First-principles data

Task: estimate the PET-OMAD-S (machine-learned potential) result for Cs$_2$SnCl$_3$I$_3$ in Fmm2.
Answer: atomic volume 38 Å³ per atom